optB88-vdW on rev-vdW-DF2 geometries predicts that an ordered monolayer of the alcohol C4H10O (R-OH → RO* + ½ H2, R = butyl) on unmodified gold (111) (areal density 4.58 nm⁻², 1-molecule supercell) (remark: not checked against measurements; without the herringbone reconstruction) has a reaction energy per molecule (from the uncoated surface and the gas, negative if favourable) of 0.39 eV.

rev-vdW-DF2 gives an ordered monolayer of the thiol C7H8S (R-SH → RS* + H*, R = benzyl, H* on a surface anion) on clean (-111) surface of monoclinic ZrO2 (areal density 2.25 nm⁻², 1-molecule supercell) (remark: not checked against measurements) a reaction energy per molecule (from the uncoated surface and the gas, negative if favourable) of -1.89 eV and a reaction energy per area (from the uncoated surface and the gas, negative if favourable) of -4.3 eV/nm².

r2SCAN+rVV10 on rev-vdW-DF2 geometries predicts that an ordered monolayer of the carboxylic acid C9H18O2 (R-COOH → RCOO* + ½ H2, R = octyl) on adsorbate-free ZrN(100) (areal density 4.77 nm⁻², 1-molecule supercell) (remark: not checked against measurements) has a reaction energy per molecule (from the uncoated surface and the gas, negative if favourable) of -3.77 eV and a work function of the uncoated surface of 2.28 eV.

BEEF-vdW on rev-vdW-DF2 geometries gives an ordered monolayer of the sulfonic acid C6H6O3S (R-SO3H → RSO3* + H*, R = phenyl, H* on a surface anion) on adsorbate-free rutile-type SnO2(110) (areal density 3.11 nm⁻², 2-molecule supercell) (remark: not checked against measurements; sensitive to the slab's thickness) a reaction energy per molecule (from the uncoated surface and the gas, negative if favourable) of -2.46 eV.

BEEF-vdW on rev-vdW-DF2 geometries predicts that an ordered monolayer of the alkyne C14H26 (R-C≡CH → RCC* + ½ H2, R = dodecyl) on unmodified tantalum (110) (areal density 3.72 nm⁻², 2-molecule supercell) (remark: not checked against measurements) has a reaction energy per molecule (from the uncoated surface and the gas, negative if favourable) of -4.35 eV and a work function of the uncoated surface of 5.01 eV.

BEEF-vdW on rev-vdW-DF2 geometries gives an ordered monolayer of the phosphonic acid C12H11O3P (R-PO(OH)2 → RPO3H* + ½ H2, R = biphenyl-4-yl) on bare Co(0001) (3.81 molecules per nm², 2 per cell) (remark: not checked against measurements) a reaction energy per molecule (from the uncoated surface and the gas, negative if favourable) of -1.67 eV and a work function of the uncoated surface of 5.14 eV.

rev-vdW-DF2 gives an ordered monolayer of the thiol C11H25NS (R-SH → RS* + ½ H2, R = 11-aminoundecyl) on bare NiAl(110) (3.46 molecules per nm², 2 per cell) (remark: not checked against measurements) a reaction energy per molecule (from the uncoated surface and the gas, negative if favourable) of -2.12 eV, a reaction energy per area (from the uncoated surface and the gas, negative if favourable) of -7.3 eV/nm² and a work function of the uncoated surface of 4.92 eV.

BEEF-vdW on rev-vdW-DF2 geometries gives an ordered monolayer of the sulfonic acid C10H5F17O3S (R-SO3H → RSO3* + H*, R = 1H,1H,2H,2H-perfluorodecyl, H* on a surface anion) on clean β-Ga2O3 (010) surface (areal density 2.91 nm⁻², 2-molecule supercell) (remark: not checked against measurements; the uncoated surface has a lower, rebuilt form) a reaction energy per molecule (from the uncoated surface and the gas, negative if favourable) of -3.27 eV.

optB88-vdW on rev-vdW-DF2 geometries predicts that an ordered monolayer of the silanetriol C12H28O3Si (O-H* + R-Si(OH)3 → O-Si(OH)2R* + H2O, R = dodecyl) on hydroxylated m-HfO2(-111), 2.3 terminal OH nm⁻² and 2.3 bridging OH nm⁻² (areal density 2.29 nm⁻², 1-molecule supercell) (remark: not checked against measurements; the silanes aren't cross-linked; protons moved, so the layer isn't quite the equation's product; includes a rearrangement of the surface) has a reaction energy per molecule (from the uncoated surface and the gas, negative if favourable) of -2.93 eV.

optB88-vdW on rev-vdW-DF2 geometries predicts that an ordered monolayer of the thiol C10H5F17S (R-SH → RS* + H*, R = 1H,1H,2H,2H-perfluorodecyl, H* on a surface anion) on adsorbate-free GaN(10-10) (areal density 3.04 nm⁻², 1-molecule supercell) (remark: not checked against measurements) has a reaction energy per molecule (from the uncoated surface and the gas, negative if favourable) of -3.94 eV.

optB88-vdW on rev-vdW-DF2 geometries gives an ordered monolayer of the amine C18H39N (R-NH2 → RNH2*, R = octadecyl) on unmodified rhenium (0001) (areal density 4.36 nm⁻², 2-molecule supercell) (remark: not checked against measurements) a reaction energy per molecule (from the uncoated surface and the gas, negative if favourable) of -2.98 eV.

r2SCAN+rVV10 on rev-vdW-DF2 geometries gives an ordered monolayer of the aminosilane C12H29NSi (O-H* + R-SiMe2(NMe2) → O-SiMe2R* + HNMe2, R = octyl) on hydroxylated wurtzite ZnO(0001), with 5.6 bridging OH per nm² (areal density 2.22 nm⁻², 2-molecule supercell) (remark: not checked against measurements; the polar slab has an unscreened field) a reaction energy per molecule (from the uncoated surface and the gas, negative if favourable) of -1.43 eV.